Calculated properties

Formula, Space group, Case, experimental value, Method, Remark, Result
Ba4MgAg2, P63/mmc, "Au substituting for Ag, 1 in 12", -, DFT-HSE06, -, "near-Fermi-level density of states (DOS, window half-width ≈ 0.4 eV) 0.826 states/eV per atom"
Mg2LaSi2, "I4/mmm, no. 139", "Si-site As, x_As = 4.17%", -, DFT-HSE06, -, "near-Fermi-level density of states (DOS, window half-width ≈ 0.4 eV) 0.339 states/eV per atom"
VCo4Al5, P4/mmm, "neutral V vacancy, 40-atom cell", -, DFT-r2SCAN, -, "near-Fermi-level density of states (DOS, window half-width ≈ 0.4 eV) 0.448 states/eV per atom"
NbPt2, "Immm, no. 71", -, -, optB88-vdW, -, "near-Fermi-level density of states (DOS, window half-width ≈ 0.4 eV) 0.564 states/eV per atom"
Ta2Zn3Al3, Pmmm, "Ag substituting for Zn (next to 4 Al, 4 Ta and 4 Zn), 1 in 12", -, r2SCAN+D3(BJ), -, "near-Fermi-level density of states (DOS, window half-width ≈ 0.4 eV) 0.269 states/eV per atom"
Ta2IrAl3, "P6_3/mmc, no. 194", -, -, HISS, -, "near-Fermi-level density of states (DOS, window half-width ≈ 0.4 eV) 0.414 states/eV per atom"
MnAl, "Pm-3m, no. 221", -, "MnAl (τ, P4/mmm): ordered moment = 1.94 μB (for Mn)", WC, -, "near-Fermi-level density of states (DOS, window half-width ≈ 0.4 eV) 0.967 states/eV per atom; spin polarization around the Fermi energy -77.14 %; maximum spin magnetic moment on a single atom 1.772 μ_B"
CoNiCu2, "R3m, no. 160", "neutral Ni vacancy, supercell of 36 atoms", -, SOGGA, -, "near-Fermi-level density of states (DOS, window half-width ≈ 0.4 eV) 0.884 states/eV per atom; spin polarization around the Fermi energy -57.59 %; net spin magnetisation per cell 19.3 μ_B; maximum spin magnetic moment on a single atom 1.693 μ_B"
Y5Ge3, P63/mcm, "K substituting for Y (8-fold site), 1 in 20", -, DFT-HSE06, -, "near-Fermi-level density of states (DOS, window half-width ≈ 0.4 eV) 0.333 states/eV per atom"
Ti2Al, "P6_3/mmc, no. 194", "neutral Ti vacancy (11-fold site), supercell of 36 atoms", -, r2SCAN+rVV10, -, "near-Fermi-level density of states (DOS, window half-width ≈ 0.4 eV) 1.013 states/eV per atom"
RuNiSi, "P3m1, no. 156", "Ru-site Pt (next to 5 Ni, 3 Ru and 6 Si), x_Pt = 25%", -, DFT-r2SCAN, -, "near-Fermi-level density of states (DOS, window half-width ≈ 0.4 eV) 0.530 states/eV per atom"
Zr3Ir2NiZn2Ga, "Cm, no. 8", "neutral antisite Ni on the Zn sublattice, supercell of 27 atoms", -, DFT-r2SCAN, -, "near-Fermi-level density of states (DOS, window half-width ≈ 0.4 eV) 0.654 states/eV per atom"
Ti2Nb3Ta2C7, "Cm, no. 8", -, -, MS-B86bl, -, "near-Fermi-level density of states (DOS, window half-width ≈ 0.4 eV) 0.322 states/eV per atom"
Pt2CuAl2, P4/mbm, -, -, r2SCAN+rVV10, -, "near-Fermi-level density of states (DOS, window half-width ≈ 0.4 eV) 0.225 states/eV per atom"
Ni4Ag5, "I4/mmm, no. 139", -, -, DFT-r2SCAN, -, "near-Fermi-level density of states (DOS, window half-width ≈ 0.4 eV) 0.660 states/eV per atom; spin polarization around the Fermi energy -51.93 %; maximum spin magnetic moment on a single atom 0.646 μ_B"
PtPd9Au2, "P4/mmm, no. 123", -, -, AM05, -, "near-Fermi-level density of states (DOS, window half-width ≈ 0.4 eV) 1.541 states/eV per atom"
Ru2AgCuNi2, Pm, -, -, DFT-r2SCAN, -, "near-Fermi-level density of states (DOS, window half-width ≈ 0.4 eV) 0.862 states/eV per atom; spin polarization around the Fermi energy -13.16 %; maximum spin magnetic moment on a single atom 1.451 μ_B"
YCu6O8, Fm-3m, "N substituting for O, 1 in 32", -, DFT-HSE06, -, "near-Fermi-level density of states (DOS, window half-width ≈ 0.4 eV) 0.326 states/eV per atom"
Ti3VC2N2, "Cm, no. 8", "neutral N vacancy (next to 5 Ti and 1 V), supercell of 32 atoms", -, DFT-r2SCAN, -, "near-Fermi-level density of states (DOS, window half-width ≈ 0.4 eV) 0.406 states/eV per atom"
modified-fluorite RuO2, -, "Ru-site Lu, 1/8 substitution", -, DFT-HSE06, -, "near-Fermi-level density of states (DOS, window half-width ≈ 0.4 eV) 0.279 states/eV per atom"
Zn2In3MnS8, "R-3m, no. 166", -, -, DFT-PBEsol, -, "near-Fermi-level density of states (DOS, window half-width ≈ 0.4 eV) 0.191 states/eV per atom; spin polarization around the Fermi energy 44.60 %; maximum spin magnetic moment on a single atom 3.556 μ_B"
PdCoIn4, "P4/mmm, no. 123", -, -, DFT-PBEsol, -, "near-Fermi-level density of states (DOS, window half-width ≈ 0.4 eV) 0.605 states/eV per atom; Voigt–Reuss–Hill shear modulus 33.73 GPa; isotropic Young's modulus in the Voigt–Reuss–Hill (VRH) scheme 90.60 GPa; C11 138.5 GPa; C12 74.87 GPa; C13 74.67 GPa"
Ti3SiO, "Cmcm, no. 63", "O-site N, 1/6 substitution", -, DFT-r2SCAN, -, "near-Fermi-level density of states (DOS, window half-width ≈ 0.4 eV) 0.472 states/eV per atom"
B2 PdAl, "Pm-3m, no. 221", "Al-site Hg, 1/16 substitution", -, DFT-PBEsol, -, "near-Fermi-level density of states (DOS, window half-width ≈ 0.4 eV) 0.327 states/eV per atom"
Mg3Au2Zn, P4/mmm, -, -, r2SCAN+SOC, doubtful, "near-Fermi-level density of states (DOS, window half-width ≈ 0.4 eV) 0.260 states/eV per atom"
RuCoGa2, "Fm-3m, no. 225", "neutral antisite Ru on the Ga sublattice, supercell of 32 atoms", -, DFT-r2SCAN, doubtful, "near-Fermi-level density of states (DOS, window half-width ≈ 0.4 eV) 0.339 states/eV per atom; spin polarization around the Fermi energy 4.99 %; net spin magnetisation per cell 3.696 μ_B; maximum spin magnetic moment on a single atom 1.737 μ_B"
Pd2InGa2, "Cm, no. 8", -, -, DFT-r2SCAN, -, "near-Fermi-level density of states (DOS, window half-width ≈ 0.4 eV) 0.253 states/eV per atom; enthalpy of mixing ΔH_mix from the P-3m1 end members Pd2In3 and Pd2Ga3 15.48 meV atom⁻¹"
Hf3Zr3GaBi2, "P-62m, no. 189", -, -, DFT-r2SCAN, -, "near-Fermi-level density of states (DOS, window half-width ≈ 0.4 eV) 0.388 states/eV per atom"
Ti3NbMoAl3, "P4mm, no. 99", "Al-site Ge (next to 4 Al, 4 Nb and 4 Ti), 1/12 substitution", -, TASK, -, "near-Fermi-level density of states (DOS, window half-width ≈ 0.4 eV) 0.759 states/eV per atom"
L12 TiCo3, "Pm-3m, no. 221", "Ti-site Sc, 1/8 substitution", -, DFT-r2SCAN, doubtful, "near-Fermi-level density of states (DOS, window half-width ≈ 0.4 eV) 0.760 states/eV per atom; spin polarization around the Fermi energy -84.89 %; net spin magnetisation per cell 23.98 μ_B; maximum spin magnetic moment on a single atom 1.298 μ_B"
Heusler TiCu2Al, -, "Ti-site Nb, 1/8 substitution", -, HSE12s, -, "near-Fermi-level density of states (DOS, window half-width ≈ 0.4 eV) 0.354 states/eV per atom"
TaWMoCo9, R3m, "Zr substituting for Ta, 1 in 4", -, BEEF-vdW, -, "near-Fermi-level density of states (DOS, window half-width ≈ 0.4 eV) 1.012 states/eV per atom"